Computed values

Crystal & System & Theory & Remark & Result \\
\hline
amorphous InGaZnO$_{4}$ quenched at 3 K/ps & O atom (bonded to 1 In, 2 Ga and 1 Zn; 3.54 Å from the defect) at interstitial H (charge -1; as H on metal; nearest metals Zn at 1.8 Å, In at 1.9 Å, Zn at 2.5 Å, In at 3.4 Å and Zn at 3.5 Å) & HSE06 on r2SCAN geometries & such values missed their lab check; a learned potential made the glass; usually not the lowest form at this charge; includes a lasting rearrangement of the glass & quadrupole coupling C_Q of ¹⁷O -1.50 MHz \\
gas-phase reaction e + TeO → Te⁺ + O + 2e & - & r2SCAN-D4//ωB97X-D3(BJ) & not checked against measurements & thermochemical threshold energy at 0 K 12.99 eV \\
rearranged bare β-Si$_{3}$N$_{4}$(0001) after 3-for-1 replacement of nitrogen by fluorine (4.0 N replaced per nm²) & lateral cell area of 1.50 nm² & r2SCAN+rVV10 & a rebuilt layer, which a real surface needn't reach; from a provisional projection & mean F-Si ICOHP (added F bonded to 1 Si) -9.11 eV; mean F-Si bond order ICOBI (added F bonded to 1 Si) 0.68 \\
amorphous Al$_{2}$O$_{3}$ with 7.2 OH/nm² & reaction O-H* + AlMe2(OiPr) → O-AlMe(OiPr)* + CH4 (AlMe2(OiPr) = isopropoxodimethylaluminium) at a full inhibitor layer of acetylacetone (enol) (bound by Hacac + OH* → C5H7O2* + H2O; 3.6 per nm²), 1.11 nm² surface unit cell, gas-phase pressure of 10 Pa & transition-state theory on ωB97M-V//r2SCAN+rVV10 & not checked against measurements; one patch of a glass that a learned potential made; the slab has a lower form; with estimated vibrations & Arrhenius activation energy of the reaction from the adsorbed state (250 °C) 1.72 eV; log10 of the rate constant of the reaction from the adsorbed state in s⁻¹ (250 °C) -3.5; log10 of the reverse rate constant in s⁻¹ (250 °C) -6.6; log10 of the reaction probability per collision (250 °C) -9.4 \\